DFT results

zincblende AlP, W_{Al}, 1/27 substitution / PBEsol (remark: doubtful: the moment doesn't fit the electron count, so bands are partly filled on this k-mesh) / net spin magnetization integrated over the cell: 1.75 μ_B / highest spin moment of any atom: 0.728 μ_B
wurtzite ZnSe in P63mc, Ta_{Zn}, 6.25% Ta doping / LDA / net spin magnetization integrated over the cell: 2.926 μ_B / highest spin moment of any atom: 2.060 μ_B
InSeO3F in P21/m, H_{O} (2-fold site), 1/12 substitution / MS0 / net spin magnetization integrated over the cell: 1 μ_B / highest spin moment of any atom: 0.418 μ_B
MnVCa2O7 in Cm, Ca_{i}^{0}, supercell of 33 atoms / optB88-vdW / net spin magnetization integrated over the cell: 8 μ_B / highest spin moment of any atom: 2.507 μ_B
RhSbSe4, P_{Se} (next to 1 Rh and 2 Sb) in a sheet, 1/24 substitution / WC / net spin magnetization integrated over the cell: 1 μ_B / highest spin moment of any atom: 0.173 μ_B
CuAu-ordered InCuS2, Au_{In}, 1/8 substitution / r2SCAN (remark: doubtful: the moment doesn't fit the electron count, so bands are partly filled on this k-mesh) / net spin magnetization integrated over the cell: 0.842 μ_B / highest spin moment of any atom: 0.091 μ_B
ZnN6 in C2, Mo_{Zn}, 12.5% Mo doping / LDA / net spin magnetization integrated over the cell: 2.001 μ_B / highest spin moment of any atom: 1.220 μ_B
W3La2O12 in C2/c, Fe_{W} (4-fold site), 1/6 substitution / N12 / net spin magnetization integrated over the cell: 2.001 μ_B / highest spin moment of any atom: 1.109 μ_B
β-InSe in P63/mmc, Nb_{Se}, 1/16 substitution / BEEF-vdW / net spin magnetization integrated over the cell: 0.997 μ_B / highest spin moment of any atom: 0.671 μ_B
SrLaAsS in R3m, neutral La vacancy, 28-atom cell / r2SCAN / net spin magnetization integrated over the cell: 2.994 μ_B / highest spin moment of any atom: 0.317 μ_B
Cr2GaRbO8 in C2/m, Nb_{Cr}, 1/6 substitution / r²SCAN+rVV10 / net spin magnetization integrated over the cell: 1 μ_B / highest spin moment of any atom: 0.725 μ_B
SnCu3Cs2F12 in R-3m, V_{Cs}^{0}, supercell of 36 atoms / PBEsol+D3(BJ) (remark: not the ground state; doubtful: the moment doesn't fit the electron count, so bands are partly filled on this k-mesh) / net spin magnetization integrated over the cell: 3.921 μ_B / highest spin moment of any atom: 0.486 μ_B